First-principles data

Compound	Symmetry	Case	Theory	Remark	Result
monoclinic HfO2	P21/c	calcium atom occupying a hafnium lattice site neighboring a tungsten atom occupying a hafnium lattice site (CaHf–WHf), charge -1, spin 1/2, about C1 symmetry, nucleus: W with 7 O at 1.90 to 2.22 Å, part of the defect and with the most spin	HSE06	-	N↑ − N↓ in the atom's Voronoi cell 0.747 electrons; atomic s spin population ρs (PAW sphere) 0.040 electrons; integrated p spin density inside the atomic PAW sphere 0.003 electrons; d-orbital spin population in the atom's PAW sphere 0.726 electrons; f-projected spin magnetization within the atom's PAW sphere 0.001 electrons
rutile SnO2	P42/mnm	Nb on Sn's site next to Zn on Sn's site, charge +1, spin 1, about C1 symmetry, nucleus: Sn with 6 O at 2.01 to 2.17 Å, 2.17 Å from the atom with the most spin, mean of 2 alike	PBEsol on HSE06 geometries	not a gapped ground state in this method	N↑ − N↓ in the atom's Voronoi cell -0.006 electrons
InP	-	oxygen atom occupying a phosphorus lattice site neighboring an oxygen atom occupying a phosphorus lattice site (OP–OP), charge +1, spin 1/2, about Cs symmetry, nucleus: P with 4 In at 2.56 Å, 6.53 Å from the atom with the most spin, mean of 2 alike	r2SCAN on HSE06 geometries	this charge is never the stable one	N↑ − N↓ in the atom's Voronoi cell 0.013 electrons
HfZrO4	Pc	lanthanum atom occupying a hafnium lattice site neighboring a titanium atom occupying a hafnium lattice site (LaHf–TiHf), polar orthorhombic phase, Hf and Zr in alternate (001) planes, charge 0, spin 1/2, about C1 symmetry, nucleus: Zr with 7 O at 2.03 to 2.29 Å, 2.26 Å from the atom with the most spin	HSE06	a lower, rearranged state exists	N↑ − N↓ in the atom's Voronoi cell -0.005 electrons; atomic s spin population ρs (PAW sphere) -0.001 electrons; d-orbital spin population in the atom's PAW sphere -0.004 electrons
hexagonal La2O3	P-3m1	aluminum atom occupying a lanthanum lattice site neighboring an yttrium atom occupying a lanthanum lattice site (AlLa–YLa), charge -1, spin 1/2, about Cs symmetry, nucleus: La with 7 O at 2.41 to 2.94 Å, 3.64 Å from the atom with the most spin, mean of 2 alike	HSE06	-	N↑ − N↓ in the atom's Voronoi cell 0.106 electrons; atomic s spin population ρs (PAW sphere) 0.001 electrons; integrated p spin density inside the atomic PAW sphere 0.005 electrons; d-orbital spin population in the atom's PAW sphere 0.041 electrons; f-projected spin magnetization within the atom's PAW sphere 0.010 electrons
Ge	-	antimony–vacancy pair (SbGe–VGe), at the measured lattice, charge 0, spin 1/2, about Cs symmetry, nucleus: Ge with 4 Ge at 2.45 to 2.46 Å, 4.09 Å from the atom with the most spin, mean of 2 alike	r2SCAN on HSE06 geometries	-	N↑ − N↓ in the atom's Voronoi cell 0.037 electrons
beta-Si3N4	P63/m	Se on N's site, charge -2, spin 1/2, on the N site with 3 Si at a mean 1.74 Å, about C1 symmetry, nucleus: Si with 4 N at 1.71 to 1.74 Å, 3.02 Å from the atom with the most spin	PBEsol on HSE06 geometries	this charge is never the stable one	N↑ − N↓ in the atom's Voronoi cell 0.018 electrons
α-quartz GeO2	P3121	fluorine atom occupying an oxygen lattice site neighboring a hafnium atom occupying a germanium lattice site (FO–HfGe), charge 0, spin 1/2, about C1 symmetry, nucleus: Hf with 3 O at 1.90 to 1.93 Å and 1 F at 1.97 Å, part of the defect, 3.17 Å from the atom with the most spin	HSE06	this charge is never the stable one	N↑ − N↓ in the atom's Voronoi cell 0.049 electrons; atomic s spin population ρs (PAW sphere) 0.001 electrons; integrated p spin density inside the atomic PAW sphere 0.003 electrons; d-orbital spin population in the atom's PAW sphere 0.007 electrons
4H-SiC	-	carbon antisite on the silicon site neighboring a phosphorus atom occupying a silicon lattice site (CSi–PSi), 4H polytype, charge 0, spin 1/2, on the quasi-cubic site of Si and the quasi-cubic site of Si, about C1 symmetry, nucleus: P with 4 C at 1.71 to 1.84 Å, part of the defect, 3.53 Å from the atom with the most spin	DD-PBE0 on HSE06 geometries	this charge is never the stable one	N↑ − N↓ in the atom's Voronoi cell 0.005 electrons
alpha-Al2O3	R-3c	Hf on Al's site next to Hf on Al's site, charge 0, spin 1, about Ci symmetry, nucleus: Hf with 6 O at 2.05 to 2.17 Å, part of the defect and with the most spin, mean of 2 alike	DD-PBE0 on HSE06 geometries	the ground state is unsure	N↑ − N↓ in the atom's Voronoi cell 0.692 electrons
GaN	-	calcium atom occupying a gallium lattice site neighboring a fluorine interstitial defect (Ca_Ga–F_i), charge -1, spin 1/2, about C1 symmetry, nucleus: Ca with 1 F at 2.19 Å and 4 N at 2.22 to 2.40 Å, part of the defect, 2.4 Å from the atom with the most spin	r2SCAN on HSE06 geometries	-	N↑ − N↓ in the atom's Voronoi cell 0.029 electrons
GaP	-	gallium antisite on the phosphorus site (GaP), charge -1, spin 1/2, about Cs symmetry, nucleus: Ga with 3 P at 2.35 to 2.37 Å and 1 Ga at 2.52 Å, 2.52 Å from the atom with the most spin	r2SCAN on HSE06 geometries	-	N↑ − N↓ in the atom's Voronoi cell 0.240 electrons
monoclinic ZrO2	P21/c	lithium atom occupying a zirconium lattice site (LiZr), charge -2, spin 1/2, about C1 symmetry, nucleus: Zr with 7 O at 2.03 to 2.25 Å, 2.17 Å from the atom with the most spin	PBEsol on HSE06 geometries	this charge is never the stable one	N↑ − N↓ in the atom's Voronoi cell -0.014 electrons
cubic Y2O3	-	hafnium atom occupying an yttrium lattice site neighboring a nitrogen atom occupying an oxygen lattice site (HfY–NO), charge -1, spin 1/2, on the Y site with 6 O at a mean 2.28 Å, about C1 symmetry, nucleus: Y with 6 O at 2.28 to 2.36 Å, with the most spin	r2SCAN on HSE06 geometries	-	N↑ − N↓ in the atom's Voronoi cell 0.175 electrons
wurtzite AlN	P63mc	Hf on Al's site next to interstitial H, charge +1, spin 1/2, about Cs symmetry, nucleus: Al with 4 N at 1.88 to 1.90 Å, 3.63 Å from the atom with the most spin	DD-PBE0 on HSE06 geometries	this charge is never the stable one	N↑ − N↓ in the atom's Voronoi cell 0.004 electrons
antiferrodistortive SrTiO3	-	tungsten atom occupying a titanium lattice site (WTi), charge +1, spin 1/2, about C1 symmetry, nucleus: Ti with 6 O at 1.88 to 2.02 Å, 3.92 Å from the atom with the most spin	DD-PBE0 on HSE06 geometries	some of the distortion may be the host's own	N↑ − N↓ in the atom's Voronoi cell 0.092 electrons
Si2N2O	Cmc21	Al on Si's site next to P on Si's site, charge +1, spin 1/2, about C1 symmetry, nucleus: Si with 1 O at 1.61 Å and 3 N at 1.70 to 1.77 Å, 1.77 Å from the atom with the most spin	r2SCAN on HSE06 geometries	-	N↑ − N↓ in the atom's Voronoi cell -0.009 electrons
rutile TiO2	-	hydrogen interstitial defect neighboring a hydrogen interstitial defect (H_i–H_i), charge 0, spin 1, about C1 symmetry, nucleus: Ti with 6 O at 1.99 to 2.04 Å, 7.49 Å from the atom with the most spin	DD-PBE0 on HSE06 geometries	-	N↑ − N↓ in the atom's Voronoi cell 0.583 electrons
diamond cubic Si	Fd-3m	In on Si's site next to Pt on Si's site, charge 0, spin 1/2, about Cs symmetry, nucleus: Si with 4 Si at 2.34 to 2.36 Å, 6.13 Å from the atom with the most spin, mean of 2 alike	r2SCAN on HSE06 geometries	-	N↑ − N↓ in the atom's Voronoi cell 0.036 electrons
hafnon (HfSiO4)	-	fluorine atom occupying an oxygen lattice site neighboring a nitrogen atom occupying an oxygen lattice site (FO–NO), charge +1, spin 1/2, about Cs symmetry, nucleus: Hf with 6 O at 2.03 to 2.23 Å, 1 N at 2.28 Å and 1 F at 2.31 Å, 2.28 Å from the atom with the most spin	PBEsol on HSE06 geometries	-	N↑ − N↓ in the atom's Voronoi cell -0.011 electrons
GaAs	-	gallium antisite on the arsenic site neighboring an arsenic vacancy (GaAs–VAs), charge +2, spin 1/2, about Cs symmetry, nucleus: As with 4 Ga at 2.43 to 2.46 Å, 4.02 Å from the atom with the most spin, mean of 2 alike	r2SCAN on HSE06 geometries	probably depends on the cell's size	N↑ − N↓ in the atom's Voronoi cell 0.022 electrons
α-quartz SiO2	P3221	nitrogen atom occupying an oxygen lattice site neighboring a sulfur atom occupying an oxygen lattice site (NO–SO), charge 0, spin 1/2, about C1 symmetry, nucleus: Si with 3 O at 1.61 to 1.62 Å and 1 N at 1.69 Å, 1.69 Å from the atom with the most spin	DD-PBE0 on HSE06 geometries	-	N↑ − N↓ in the atom's Voronoi cell 0.008 electrons
C	Fd-3m	substitutional platinum (PtC), charge -1, spin 3/2, about Td symmetry, nucleus: C with 4 C at 1.52 to 1.54 Å, 5.06 Å from the atom with the most spin, mean of 12 alike	r2SCAN on HSE06 geometries	-	N↑ − N↓ in the atom's Voronoi cell 0.007 electrons
ZnO	-	copper atom occupying a zinc lattice site neighboring a silicon atom occupying a zinc lattice site (CuZn–SiZn), charge +2, spin 1/2, about C1 symmetry, nucleus: Si with 4 O at 1.64 to 1.67 Å, part of the defect, 3.54 Å from the atom with the most spin	HSE06	-	N↑ − N↓ in the atom's Voronoi cell 0.000 electrons